{"formula": "V4O9", "sg": "Pnma", "xc": "DFT-HSE06", "calculated gap of one spin [eV]": 4.13}
{"formula": "Li2MnCrSe4", "sg": "P2/m", "xc": "DFT-HSE06", "calculated gap of one spin [eV]": 2.48}